First-principles data

formula; case; method; remark; standard electrode potential relative to the standard hydrogen electrode (SHE) [V]
the aqueous half-reaction [Au(OH)4]⁻ + 2 H⁺ + 2 e⁻ ⇌ [Au(OH)2]⁻ + 2 H2O; -; ωB97M-V/SMD//B3LYP-D4 with 12 explicit outer waters plus a DLPNO-CCSD(T) correction found without them; the method's mean absolute error on like measurements is 0.09 V; 1.11
aqueous half-reaction [Ir(OH)5(H2O)]⁻ + e⁻ ⇌ [Ir(OH)5(H2O)]²⁻; -; ωB97M-V/SMD//B3LYP-D4 with 12 explicit outer waters; the method's mean absolute error on like measurements is 0.19 V; 0.17
aqueous half-reaction [Cu(CO3)(H2O)4] + e⁻ ⇌ [Cu(CO3)(H2O)2]⁻ + 2 H2O; ligand, in any protonation state: carbonate; LC-ωPBE-D3(BJ)/SMD//B3LYP-D4 with no outer waters and a literature proton hydration energy; "the same calculation in ωB97M-V/SMD missed its lab check; the method's mean absolute error on like measurements is 0.44 V"; 0.19
aqueous half-reaction [Fe(OH)(H2O)5]²⁺ + H⁺ + e⁻ ⇌ [Fe(H2O)6]²⁺; -; PBE0-D3(BJ)/SMD//B3LYP-D4 with 12 explicit outer waters; the method's mean absolute error on like measurements is 0.19 V; 0.94
aqueous half-reaction [RuF(OH)3(H2O)2] + e⁻ ⇌ [RuF(OH)3(H2O)2]⁻; -; r2SCAN-D4/SMD//B3LYP-D4 with no outer waters and a literature proton hydration energy; "the same calculation in ωB97M-V/SMD missed its lab check; the method's mean absolute error on like measurements is 0.26 V"; -0.67
the aqueous half-reaction [FeCl2(H2O)4]⁺ + e⁻ ⇌ [FeCl2(H2O)4]; -; PBE0-D3(BJ)/SMD//B3LYP-D4 with no outer waters and a literature proton hydration energy; "the same calculation in ωB97M-V/SMD missed its lab check; the method's mean absolute error on like measurements is 0.38 V"; 0.83
aqueous half-reaction [SnF2(H2O)4]²⁺ + 2 e⁻ ⇌ [SnF2(H2O)] + 3 H2O; -; DLPNO-CCSD(T)/CBS//B3LYP-D4 plus ωB97M-V/SMD solvation with no outer waters and a literature proton hydration energy; "the same calculation in ωB97M-V/SMD missed its lab check; the method's mean absolute error on like measurements is 0.29 V"; 0.78
aqueous [Pt(OH)₃(H₂O)₃]⁺/[Pt(OH)₃(H₂O)]⁻ redox couple (2 e⁻, 2 H₂O released on reduction); -; ωB97M-V/SMD//B3LYP-D4 with 12 explicit outer waters plus a DLPNO-CCSD(T) correction found without them; the method's mean absolute error on like measurements is 0.09 V; 0.51
aqueous half-reaction [CuF2(H2O)4] + e⁻ ⇌ [CuF2]⁻ + 4 H2O; -; ωB97M-V/SMD//B3LYP-D4 with no outer waters and a literature proton hydration energy; "this method missed its lab check; the method's mean absolute error on like measurements is 0.49 V"; 0.39
aqueous half-reaction [VOF3(H2O)2] + e⁻ ⇌ [VOF3(H2O)]⁻ + H2O; -; r2SCAN-D4/SMD//B3LYP-D4 with 12 explicit outer waters; the method's mean absolute error on like measurements is 0.30 V; 0.57
aqueous half-reaction [SnCl4(H2O)2] + 2 e⁻ ⇌ [SnCl4]²⁻ + 2 H2O; -; ωB97M-V/SMD//B3LYP-D4 with no outer waters and a literature proton hydration energy; "this method missed its lab check; the method's mean absolute error on like measurements is 0.49 V"; 0.27
aqueous half-reaction [MoOF3(H2O)2] + e⁻ ⇌ [MoF3(OH)2(H2O)]⁻; -; PBE0-D3(BJ)/SMD//B3LYP-D4 with 12 explicit outer waters; the method's mean absolute error on like measurements is 0.19 V; -0.55
aqueous half-reaction [Cu(C7H3NO4)(H2O)2] + e⁻ ⇌ [Cu(C7H3NO4)(H2O)2]⁻; ligand, in any protonation state: dipicolinate; r2SCAN-D4/SMD//B3LYP-D4 with 12 explicit outer waters; the method's mean absolute error on like measurements is 0.30 V; -0.22
the aqueous half-reaction [Fe(CN)(H2O)5]²⁺ + e⁻ ⇌ [Fe(CN)(H2O)5]⁺; ligand, in any protonation state: cyanide; r2SCAN-D4/SMD//B3LYP-D4 with 12 explicit outer waters; "the method's mean absolute error on like measurements is 0.30 V; a structure keeps a stray imaginary mode"; 0.38
aqueous half-reaction [SnF(OH)3(H2O)2] + 2 H⁺ + 2 e⁻ ⇌ [SnF(OH)(H2O)2] + 2 H2O; -; DLPNO-CCSD(T)/CBS//B3LYP-D4 plus ωB97M-V/SMD solvation with no outer waters; "the same calculation in ωB97M-V/SMD missed its lab check; the method's mean absolute error on like measurements is 0.29 V"; 0.25
the aqueous half-reaction [TiO(H2O)5]²⁺ + e⁻ ⇌ [Ti(OH)2(H2O)4]⁺; -; r2SCAN-D4/SMD//B3LYP-D4 with 12 explicit outer waters; the method's mean absolute error on like measurements is 0.30 V; -0.42